Computed values

NiAs-type RhBi [P63/mmc] was studied in DFT-PBEsol (remark: doubtful: differences from other cells or methods may come from unequal k-meshes, smearings or other settings; without LO-TO splitting), where its highest zone-center phonon equals 184 cm-1.